First-principles data

With collision-limit rate theory on PW6B95-D3(BJ)//ωB97X-D3(BJ), we obtain for Nb(CH3)3Cl2 + Al(CH3)3 → Nb(CH3)4Cl + Al(CH3)2Cl (gas-phase ligand exchange) (remark: not checked against measurements; no saddle was found, and the real rate may be far lower; a second search found a slower path, over a saddle) an upper limit to log₁₀ k at 100 °C (high-pressure limit, k in cm³ molecule⁻¹ s⁻¹) of -12.3, an upper limit to log₁₀ k at 200 °C (high-pressure limit, k in cm³ molecule⁻¹ s⁻¹) of -11.6, an upper limit to log₁₀ k at 300 °C (high-pressure limit, k in cm³ molecule⁻¹ s⁻¹) of -11.1 and an upper limit to log₁₀ k at 400 °C (high-pressure limit, k in cm³ molecule⁻¹ s⁻¹) of -10.8.
Calculations on the gas-phase oxidative addition Mo(CH2CHCH2)Cp(CO) + SiH4 → MoH(CH2CHCH2)(SiH3)Cp(CO) with collision theory for hard spheres 5 Å across (remark: not checked against measurements; no saddle was found, and the real rate may be far lower; may be far slower at low pressure) yield an upper limit to log₁₀ k at 100 °C (high-pressure limit, k in cm³ molecule⁻¹ s⁻¹) of -9.4, an upper limit to log₁₀ k at 200 °C (high-pressure limit, k in cm³ molecule⁻¹ s⁻¹) of -9.3, an upper limit to log₁₀ k at 300 °C (high-pressure limit, k in cm³ molecule⁻¹ s⁻¹) of -9.3 and an upper limit to log₁₀ k at 400 °C (high-pressure limit, k in cm³ molecule⁻¹ s⁻¹) of -9.3.
With collision-limit rate theory on ωB97M-V//ωB97X-D3(BJ), we obtain for TiI4 + AlCl3 → TiClI3 + AlCl2I (gas-phase ligand exchange) (remark: not checked against measurements; no saddle was found, and the real rate may be far lower) an upper limit to log₁₀ k at 100 °C (high-pressure limit, k in cm³ molecule⁻¹ s⁻¹) of -9.7, an upper limit to log₁₀ k at 200 °C (high-pressure limit, k in cm³ molecule⁻¹ s⁻¹) of -9.6, an upper limit to log₁₀ k at 300 °C (high-pressure limit, k in cm³ molecule⁻¹ s⁻¹) of -9.6 and an upper limit to log₁₀ k at 400 °C (high-pressure limit, k in cm³ molecule⁻¹ s⁻¹) of -9.6.
Calculations on TaBr5 + AlI3 → TaBr4I + AlBrI2 (gas-phase ligand exchange) with collision-limit rate theory on CCSD(T)//ωB97X-D3(BJ) (remark: not checked against measurements; no saddle was found, and the real rate may be far lower) yield an upper limit to log₁₀ k at 100 °C (high-pressure limit, k in cm³ molecule⁻¹ s⁻¹) of -9.9, an upper limit to log₁₀ k at 200 °C (high-pressure limit, k in cm³ molecule⁻¹ s⁻¹) of -9.8, an upper limit to log₁₀ k at 300 °C (high-pressure limit, k in cm³ molecule⁻¹ s⁻¹) of -9.8 and an upper limit to log₁₀ k at 400 °C (high-pressure limit, k in cm³ molecule⁻¹ s⁻¹) of -9.8.
With collision-limit rate theory on CCSD(T)//ωB97X-D3(BJ), we obtain for HfF4 + BH3 → HfHF3 + BH2F (gas-phase ligand exchange) (remark: not checked against measurements; no saddle was found, and the real rate may be far lower) an upper limit to log₁₀ k at 100 °C (high-pressure limit, k in cm³ molecule⁻¹ s⁻¹) of -17.7, an upper limit to log₁₀ k at 200 °C (high-pressure limit, k in cm³ molecule⁻¹ s⁻¹) of -15.6, an upper limit to log₁₀ k at 300 °C (high-pressure limit, k in cm³ molecule⁻¹ s⁻¹) of -14.3 and an upper limit to log₁₀ k at 400 °C (high-pressure limit, k in cm³ molecule⁻¹ s⁻¹) of -13.3.
With collision theory for hard spheres 5 Å across, we obtain for the gas-phase oxidative addition Ru(cod)(CO)2 + SiH4 → RuH(SiH3)(cod)(CO)2 (cod: 1,5-cyclooctadiene) (remark: not checked against measurements; no saddle was found, and the real rate may be far lower; may be far slower at low pressure) an upper limit to log₁₀ k at 100 °C (high-pressure limit, k in cm³ molecule⁻¹ s⁻¹) of -9.4, an upper limit to log₁₀ k at 200 °C (high-pressure limit, k in cm³ molecule⁻¹ s⁻¹) of -9.3, an upper limit to log₁₀ k at 300 °C (high-pressure limit, k in cm³ molecule⁻¹ s⁻¹) of -9.3 and an upper limit to log₁₀ k at 400 °C (high-pressure limit, k in cm³ molecule⁻¹ s⁻¹) of -9.3.
With collision-limit rate theory on ωB97M-V//ωB97X-D3(BJ), we obtain for the gas-phase protolysis Pt(acac)2 + CH3OH → Pt(CH3O)(acac) + Hacac (Hacac: acetylacetone (enol), acac: acetylacetonate) (remark: this method missed its lab check on rates; no saddle was found, and the real rate may be far lower) an upper limit to log₁₀ k at 100 °C (high-pressure limit, k in cm³ molecule⁻¹ s⁻¹) of -34.5, an upper limit to log₁₀ k at 200 °C (high-pressure limit, k in cm³ molecule⁻¹ s⁻¹) of -28.5, an upper limit to log₁₀ k at 300 °C (high-pressure limit, k in cm³ molecule⁻¹ s⁻¹) of -24.6 and an upper limit to log₁₀ k at 400 °C (high-pressure limit, k in cm³ molecule⁻¹ s⁻¹) of -21.9.
Calculations on the gas-phase oxidative addition CoCp(CO) + SiH2Cl2 → CoH(SiHCl2)Cp(CO) with collision-limit rate theory on r2SCAN-D4//ωB97X-D3(BJ) (remark: the same calculation in ωB97M-V missed its lab check on rates; no saddle was found, and the real rate may be far lower; needs a change of spin, so may be far slower; may be far slower at low pressure) yield an upper bound on log10(k∞/cm³ molecule⁻¹ s⁻¹) on the singlet surface at 100 °C of -9.5, an upper bound on log10(k∞/cm³ molecule⁻¹ s⁻¹) on the singlet surface at 200 °C of -9.5, an upper bound on log10(k∞/cm³ molecule⁻¹ s⁻¹) on the singlet surface at 300 °C of -9.5 and an upper bound on log10(k∞/cm³ molecule⁻¹ s⁻¹) on the singlet surface at 400 °C of -9.4.
Calculations on the gas-phase ligand exchange Ni(CH2CHCH2)Cp + Al(CH3)3 → Ni(CH3)Cp + Al(CH2CHCH2)(CH3)2 with collision-limit rate theory on CCSD(T)//ωB97X-D3(BJ) (remark: not checked against measurements; no saddle was found, and the real rate may be far lower; a large T1 diagnostic; needs a change of spin, so may be far slower) yield a decadic logarithm of an upper limit on the high-pressure rate constant k∞ (cm³ molecule⁻¹ s⁻¹) on the triplet potential energy surface at 100 °C of -30.5, a decadic logarithm of an upper limit on the high-pressure rate constant k∞ (cm³ molecule⁻¹ s⁻¹) on the triplet potential energy surface at 200 °C of -25.5, a decadic logarithm of an upper limit on the high-pressure rate constant k∞ (cm³ molecule⁻¹ s⁻¹) on the triplet potential energy surface at 300 °C of -22.3 and a decadic logarithm of an upper limit on the high-pressure rate constant k∞ (cm³ molecule⁻¹ s⁻¹) on the triplet potential energy surface at 400 °C of -20.0.
With collision-limit rate theory on r2SCAN-D4//ωB97X-D3(BJ), we obtain for the gas-phase insertion Al(CH3)2Cl + SiCl2 → Al(SiCl3)(CH3)2 (remark: the same calculation in ωB97M-V missed its lab check on rates; no saddle was found, and the real rate may be far lower; may be far slower at low pressure) an upper limit to log₁₀ k at 100 °C (high-pressure limit, k in cm³ molecule⁻¹ s⁻¹) of -9.5, an upper limit to log₁₀ k at 200 °C (high-pressure limit, k in cm³ molecule⁻¹ s⁻¹) of -9.4, an upper limit to log₁₀ k at 300 °C (high-pressure limit, k in cm³ molecule⁻¹ s⁻¹) of -9.4 and an upper limit to log₁₀ k at 400 °C (high-pressure limit, k in cm³ molecule⁻¹ s⁻¹) of -9.4.
With collision-limit rate theory on r2SCAN-D4//ωB97X-D3(BJ), we obtain for the gas-phase ligand exchange Nb((CH3)3CN)(N(CH3)2)3 + Al(CH3)3 → Nb((CH3)3CN)(N(CH3)2)2(CH3) + Al(N(CH3)2)(CH3)2 (remark: not checked against measurements; no saddle was found, and the real rate may be far lower; the pair may be trapped as a complex) an upper limit to log₁₀ k at 100 °C (high-pressure limit, k in cm³ molecule⁻¹ s⁻¹) of -9.6, an upper limit to log₁₀ k at 200 °C (high-pressure limit, k in cm³ molecule⁻¹ s⁻¹) of -9.6, an upper limit to log₁₀ k at 300 °C (high-pressure limit, k in cm³ molecule⁻¹ s⁻¹) of -9.5 and an upper limit to log₁₀ k at 400 °C (high-pressure limit, k in cm³ molecule⁻¹ s⁻¹) of -9.5.
Calculations on the gas-phase ligand exchange NbF5 + AlCl3 → NbClF4 + AlCl2F with collision-limit rate theory on PBE0-D3(BJ)//ωB97X-D3(BJ) (remark: not checked against measurements; no saddle was found, and the real rate may be far lower; the pair may be trapped as a complex) yield an upper limit to log₁₀ k at 100 °C (high-pressure limit, k in cm³ molecule⁻¹ s⁻¹) of -9.9, an upper limit to log₁₀ k at 200 °C (high-pressure limit, k in cm³ molecule⁻¹ s⁻¹) of -9.7, an upper limit to log₁₀ k at 300 °C (high-pressure limit, k in cm³ molecule⁻¹ s⁻¹) of -9.7 and an upper limit to log₁₀ k at 400 °C (high-pressure limit, k in cm³ molecule⁻¹ s⁻¹) of -9.6.
With collision theory for hard spheres 5 Å across, we obtain for the gas-phase oxidative addition Ir(EtCp) + H2 → IrH2(EtCp) (remark: not checked against measurements; no saddle was found, and the real rate may be far lower; needs a change of spin, so may be far slower; may be far slower at low pressure) an upper bound on log10(k∞/cm³ molecule⁻¹ s⁻¹) on the singlet surface at 100 °C of -8.8, an upper bound on log10(k∞/cm³ molecule⁻¹ s⁻¹) on the singlet surface at 200 °C of -8.8, an upper bound on log10(k∞/cm³ molecule⁻¹ s⁻¹) on the singlet surface at 300 °C of -8.7 and an upper bound on log10(k∞/cm³ molecule⁻¹ s⁻¹) on the singlet surface at 400 °C of -8.7.
With collision theory for hard spheres 5 Å across, we obtain for B(CH3)3 + BH3 → BH(CH3)2 + BH2CH3 (gas-phase ligand exchange) (remark: not checked against measurements; no saddle was found, and the real rate may be far lower) an upper limit to log₁₀ k at 100 °C (high-pressure limit, k in cm³ molecule⁻¹ s⁻¹) of -9.2, an upper limit to log₁₀ k at 200 °C (high-pressure limit, k in cm³ molecule⁻¹ s⁻¹) of -9.1, an upper limit to log₁₀ k at 300 °C (high-pressure limit, k in cm³ molecule⁻¹ s⁻¹) of -9.1 and an upper limit to log₁₀ k at 400 °C (high-pressure limit, k in cm³ molecule⁻¹ s⁻¹) of -9.1.
With collision-limit rate theory on PBE0-D3(BJ)//ωB97X-D3(BJ), we obtain for Ta(CH3)3Cl2 + AlH3 → TaH(CH3)3Cl + AlH2Cl (gas-phase ligand exchange) (remark: not checked against measurements; no saddle was found, and the real rate may be far lower) an upper limit to log₁₀ k at 100 °C (high-pressure limit, k in cm³ molecule⁻¹ s⁻¹) of -10.9, an upper limit to log₁₀ k at 200 °C (high-pressure limit, k in cm³ molecule⁻¹ s⁻¹) of -10.2, an upper limit to log₁₀ k at 300 °C (high-pressure limit, k in cm³ molecule⁻¹ s⁻¹) of -9.8 and an upper limit to log₁₀ k at 400 °C (high-pressure limit, k in cm³ molecule⁻¹ s⁻¹) of -9.6.
Calculations on the gas-phase ligand exchange BF3 + AlCl3 → BClF2 + AlCl2F with collision-limit rate theory on PW6B95-D3(BJ)//ωB97X-D3(BJ) (remark: not checked against measurements; no saddle was found, and the real rate may be far lower) yield an upper limit to log₁₀ k at 100 °C (high-pressure limit, k in cm³ molecule⁻¹ s⁻¹) of -14.5, an upper limit to log₁₀ k at 200 °C (high-pressure limit, k in cm³ molecule⁻¹ s⁻¹) of -13.2, an upper limit to log₁₀ k at 300 °C (high-pressure limit, k in cm³ molecule⁻¹ s⁻¹) of -12.3 and an upper limit to log₁₀ k at 400 °C (high-pressure limit, k in cm³ molecule⁻¹ s⁻¹) of -11.7.
With collision-limit rate theory on ωB97M-V//ωB97X-D3(BJ), we obtain for ScBr3 + AlCl3 → ScBr2Cl + AlBrCl2 (gas-phase ligand exchange) (remark: not checked against measurements; no saddle was found, and the real rate may be far lower; the pair may be trapped as a complex) an upper limit to log₁₀ k at 100 °C (high-pressure limit, k in cm³ molecule⁻¹ s⁻¹) of -9.7, an upper limit to log₁₀ k at 200 °C (high-pressure limit, k in cm³ molecule⁻¹ s⁻¹) of -9.6, an upper limit to log₁₀ k at 300 °C (high-pressure limit, k in cm³ molecule⁻¹ s⁻¹) of -9.6 and an upper limit to log₁₀ k at 400 °C (high-pressure limit, k in cm³ molecule⁻¹ s⁻¹) of -9.6.
With collision-limit rate theory on PBE0-D3(BJ)//ωB97X-D3(BJ), we obtain for the ligand-exchange channel of the gas-phase ScBr3 + SiH3N(CH3)2 reaction leading to Sc(N(CH3)2)Br2 + SiH3Br (remark: not checked against measurements; no saddle was found, and the real rate may be far lower; the pair may be trapped as a complex) an upper limit to log₁₀ k at 100 °C (high-pressure limit, k in cm³ molecule⁻¹ s⁻¹) of -15.0, an upper limit to log₁₀ k at 200 °C (high-pressure limit, k in cm³ molecule⁻¹ s⁻¹) of -13.8, an upper limit to log₁₀ k at 300 °C (high-pressure limit, k in cm³ molecule⁻¹ s⁻¹) of -13.1 and an upper limit to log₁₀ k at 400 °C (high-pressure limit, k in cm³ molecule⁻¹ s⁻¹) of -12.6.
With collision-limit rate theory on PBE0-D3(BJ)//ωB97X-D3(BJ), we obtain for the protonolysis reaction AlCl3 + (CH3)3CNH2 → Al((CH3)3CNH)Cl2 + HCl in the gas phase (remark: the same calculation in ωB97M-V missed its lab check on rates; no saddle was found, and the real rate may be far lower; the pair may be trapped as a complex) an upper limit to log₁₀ k at 100 °C (high-pressure limit, k in cm³ molecule⁻¹ s⁻¹) of -18.1, an upper limit to log₁₀ k at 200 °C (high-pressure limit, k in cm³ molecule⁻¹ s⁻¹) of -16.5, an upper limit to log₁₀ k at 300 °C (high-pressure limit, k in cm³ molecule⁻¹ s⁻¹) of -15.5 and an upper limit to log₁₀ k at 400 °C (high-pressure limit, k in cm³ molecule⁻¹ s⁻¹) of -14.7.
With collision-limit rate theory on ωB97M-V//ωB97X-D3(BJ), we obtain for MoBr4 + Al(CH3)2Cl → MoBr3Cl + Al(CH3)2Br (gas-phase ligand exchange) (remark: not checked against measurements; no saddle was found, and the real rate may be far lower) an upper limit to log₁₀ k at 100 °C (high-pressure limit, k in cm³ molecule⁻¹ s⁻¹) of -10.1, an upper limit to log₁₀ k at 200 °C (high-pressure limit, k in cm³ molecule⁻¹ s⁻¹) of -9.9, an upper limit to log₁₀ k at 300 °C (high-pressure limit, k in cm³ molecule⁻¹ s⁻¹) of -9.8 and an upper limit to log₁₀ k at 400 °C (high-pressure limit, k in cm³ molecule⁻¹ s⁻¹) of -9.7.
With collision-limit rate theory on CCSD(T)//ωB97X-D3(BJ), we obtain for the gas-phase ligand exchange ScBr3 + BH3 → ScHBr2 + BH2Br (remark: not checked against measurements; no saddle was found, and the real rate may be far lower; the pair may be trapped as a complex) an upper limit to log₁₀ k at 100 °C (high-pressure limit, k in cm³ molecule⁻¹ s⁻¹) of -27.2, an upper limit to log₁₀ k at 200 °C (high-pressure limit, k in cm³ molecule⁻¹ s⁻¹) of -23.0, an upper limit to log₁₀ k at 300 °C (high-pressure limit, k in cm³ molecule⁻¹ s⁻¹) of -20.3 and an upper limit to log₁₀ k at 400 °C (high-pressure limit, k in cm³ molecule⁻¹ s⁻¹) of -18.3.
With collision-limit rate theory on ωB97M-V//ωB97X-D3(BJ), we obtain for the gas-phase reaction of RhCl(CO)2 with Al(N(CH3)2)3 giving Rh(N(CH3)2)(CO)2 and Al(N(CH3)2)2Cl by ligand exchange (remark: not checked against measurements; no saddle was found, and the real rate may be far lower; the pair may be trapped as a complex) an upper limit to log₁₀ k at 100 °C (high-pressure limit, k in cm³ molecule⁻¹ s⁻¹) of -9.6, an upper limit to log₁₀ k at 200 °C (high-pressure limit, k in cm³ molecule⁻¹ s⁻¹) of -9.6, an upper limit to log₁₀ k at 300 °C (high-pressure limit, k in cm³ molecule⁻¹ s⁻¹) of -9.6 and an upper limit to log₁₀ k at 400 °C (high-pressure limit, k in cm³ molecule⁻¹ s⁻¹) of -9.5.
With collision-limit rate theory on PW6B95-D3(BJ)//ωB97X-D3(BJ), we obtain for the gas-phase ligand exchange ScCl3 + Al(CH3)3 → Sc(CH3)Cl2 + Al(CH3)2Cl (remark: not checked against measurements; no saddle was found, and the real rate may be far lower; the pair may be trapped as a complex) an upper limit to log₁₀ k at 100 °C (high-pressure limit, k in cm³ molecule⁻¹ s⁻¹) of -14.4, an upper limit to log₁₀ k at 200 °C (high-pressure limit, k in cm³ molecule⁻¹ s⁻¹) of -13.0, an upper limit to log₁₀ k at 300 °C (high-pressure limit, k in cm³ molecule⁻¹ s⁻¹) of -12.1 and an upper limit to log₁₀ k at 400 °C (high-pressure limit, k in cm³ molecule⁻¹ s⁻¹) of -11.5.
Calculations on the homogeneous gas reaction IrCl(CO)3 + SiH2 → Ir(SiH2Cl)(CO)3 (bond insertion) with collision theory for hard spheres 5 Å across (remark: not checked against measurements; no saddle was found, and the real rate may be far lower; may be far slower at low pressure) yield an upper limit to log₁₀ k at 100 °C (high-pressure limit, k in cm³ molecule⁻¹ s⁻¹) of -9.4, an upper limit to log₁₀ k at 200 °C (high-pressure limit, k in cm³ molecule⁻¹ s⁻¹) of -9.3, an upper limit to log₁₀ k at 300 °C (high-pressure limit, k in cm³ molecule⁻¹ s⁻¹) of -9.3 and an upper limit to log₁₀ k at 400 °C (high-pressure limit, k in cm³ molecule⁻¹ s⁻¹) of -9.2.
With collision theory for hard spheres 5 Å across, we obtain for the oxidative addition step Ir(acac)(CO) (g) + SiH2Cl2 (g) → Ir(SiH2Cl)(acac)Cl(CO) (g) (acac: acetylacetonate) (remark: not checked against measurements; no saddle was found, and the real rate may be far lower; may be far slower at low pressure) an upper limit to log₁₀ k at 100 °C (high-pressure limit, k in cm³ molecule⁻¹ s⁻¹) of -9.6, an upper limit to log₁₀ k at 200 °C (high-pressure limit, k in cm³ molecule⁻¹ s⁻¹) of -9.5, an upper limit to log₁₀ k at 300 °C (high-pressure limit, k in cm³ molecule⁻¹ s⁻¹) of -9.5 and an upper limit to log₁₀ k at 400 °C (high-pressure limit, k in cm³ molecule⁻¹ s⁻¹) of -9.5.
With collision theory for hard spheres 5 Å across, we obtain for the homogeneous gas reaction ZnCl2 + SiH2 → Zn(SiH2Cl)Cl (bond insertion) (remark: not checked against measurements; no saddle was found, and the real rate may be far lower; may be far slower at low pressure) an upper limit to log₁₀ k at 100 °C (high-pressure limit, k in cm³ molecule⁻¹ s⁻¹) of -9.4, an upper limit to log₁₀ k at 200 °C (high-pressure limit, k in cm³ molecule⁻¹ s⁻¹) of -9.3, an upper limit to log₁₀ k at 300 °C (high-pressure limit, k in cm³ molecule⁻¹ s⁻¹) of -9.3 and an upper limit to log₁₀ k at 400 °C (high-pressure limit, k in cm³ molecule⁻¹ s⁻¹) of -9.2.
With collision theory for hard spheres 5 Å across, we obtain for MoO2F2 + BH3 → MoH(O)2F + BH2F (gas-phase ligand exchange) (remark: not checked against measurements; no saddle was found, and the real rate may be far lower) an upper limit to log₁₀ k at 100 °C (high-pressure limit, k in cm³ molecule⁻¹ s⁻¹) of -9.2, an upper limit to log₁₀ k at 200 °C (high-pressure limit, k in cm³ molecule⁻¹ s⁻¹) of -9.2, an upper limit to log₁₀ k at 300 °C (high-pressure limit, k in cm³ molecule⁻¹ s⁻¹) of -9.1 and an upper limit to log₁₀ k at 400 °C (high-pressure limit, k in cm³ molecule⁻¹ s⁻¹) of -9.1.
Calculations on the formation of RuH(SiHCl2)(tmm)(CO)2 from Ru(tmm)(CO)2 and SiH2Cl2 via gas-phase oxidative addition (tmm: trimethylenemethane) with collision theory for hard spheres 5 Å across (remark: not checked against measurements; no saddle was found, and the real rate may be far lower; may be far slower at low pressure) yield an upper limit to log₁₀ k at 100 °C (high-pressure limit, k in cm³ molecule⁻¹ s⁻¹) of -9.6, an upper limit to log₁₀ k at 200 °C (high-pressure limit, k in cm³ molecule⁻¹ s⁻¹) of -9.5, an upper limit to log₁₀ k at 300 °C (high-pressure limit, k in cm³ molecule⁻¹ s⁻¹) of -9.5 and an upper limit to log₁₀ k at 400 °C (high-pressure limit, k in cm³ molecule⁻¹ s⁻¹) of -9.4.
With collision theory for hard spheres 5 Å across, we obtain for the gas-phase ligand exchange MoBr4 + AlH(CH3)2 → MoHBr3 + Al(CH3)2Br (remark: not checked against measurements; no saddle was found, and the real rate may be far lower) an upper limit to log₁₀ k at 100 °C (high-pressure limit, k in cm³ molecule⁻¹ s⁻¹) of -9.5, an upper limit to log₁₀ k at 200 °C (high-pressure limit, k in cm³ molecule⁻¹ s⁻¹) of -9.5, an upper limit to log₁₀ k at 300 °C (high-pressure limit, k in cm³ molecule⁻¹ s⁻¹) of -9.4 and an upper limit to log₁₀ k at 400 °C (high-pressure limit, k in cm³ molecule⁻¹ s⁻¹) of -9.4.
With collision-limit rate theory on ωB97M-V//ωB97X-D3(BJ), we obtain for the gas-phase protolysis SnCl2 + N2H4 → Sn(NH2NH)Cl + HCl (remark: this method missed its lab check on rates; no saddle was found, and the real rate may be far lower) an upper limit to log₁₀ k at 100 °C (high-pressure limit, k in cm³ molecule⁻¹ s⁻¹) of -20.3, an upper limit to log₁₀ k at 200 °C (high-pressure limit, k in cm³ molecule⁻¹ s⁻¹) of -18.1, an upper limit to log₁₀ k at 300 °C (high-pressure limit, k in cm³ molecule⁻¹ s⁻¹) of -16.7 and an upper limit to log₁₀ k at 400 °C (high-pressure limit, k in cm³ molecule⁻¹ s⁻¹) of -15.6.
With collision theory for hard spheres 5 Å across, we obtain for the gas-phase abstraction Rh(Me-amd)(CO)2 + OH → Rh(CH3NC(CH3)NCH2)(CO)2 + H2O (Me-amd: N,N'-dimethylacetamidinate) (remark: not checked against measurements; no saddle was found, and the real rate may be far lower) an upper limit to log₁₀ k at 100 °C (high-pressure limit, k in cm³ molecule⁻¹ s⁻¹) of -9.3, an upper limit to log₁₀ k at 200 °C (high-pressure limit, k in cm³ molecule⁻¹ s⁻¹) of -9.2, an upper limit to log₁₀ k at 300 °C (high-pressure limit, k in cm³ molecule⁻¹ s⁻¹) of -9.2 and an upper limit to log₁₀ k at 400 °C (high-pressure limit, k in cm³ molecule⁻¹ s⁻¹) of -9.1.
With collision theory for hard spheres 5 Å across, we obtain for the homogeneous gas reaction NbI5 + SiF2 → Nb(SiF2I)I4 (bond insertion) (remark: not checked against measurements; no saddle was found, and the real rate may be far lower; may be far slower at low pressure) an upper limit to log₁₀ k at 100 °C (high-pressure limit, k in cm³ molecule⁻¹ s⁻¹) of -9.5, an upper limit to log₁₀ k at 200 °C (high-pressure limit, k in cm³ molecule⁻¹ s⁻¹) of -9.5, an upper limit to log₁₀ k at 300 °C (high-pressure limit, k in cm³ molecule⁻¹ s⁻¹) of -9.5 and an upper limit to log₁₀ k at 400 °C (high-pressure limit, k in cm³ molecule⁻¹ s⁻¹) of -9.4.